Compound, Case, Method, Remark, Lower bound of log10 of the TiN(100)-to-Al2O3 uptake-rate ratio at 250 °C, Lower bound of log10 of the TiN(100)-to-Al2O3 uptake-rate ratio at 350 °C, "Upper estimate of the log10 relative uptake rate, TiN (100) versus Al2O3, at 250 °C", "Upper estimate of the log10 relative uptake rate, TiN (100) versus Al2O3, at 350 °C"
bare TiN(100) versus amorphous Al2O3 with 7.2 OH per nm², "initial uptake of bis(cyclopentadienyl)dihydridomolybdenum after the inhibitor acetic acid (100 Pa; a full layer wherever it stays), precursor at 10 Pa", transition-state theory on r²SCAN+rVV10 (no better than guessing on published processes), "this method missed its lab check on sticking probabilities; first steps on ideal surfaces, not a film's selectivity; one patch of a glass that a learned potential made; the limits are for a further step that takes 1 s or no time; the slab has a lower form; this approach missed its lab check on selectivity; uptake on Al2O3 is rough; uptake on TiN(100) is rough", -0.6, -1.9, 1.2, 1.8